PdS2 [P63/mmc] was studied in r2SCAN+rVV10 (remark: doubtful: it includes the strain energy of another functional's geometry), where its total energy with respect to the Pbca structure equals 395.8 meV/atom.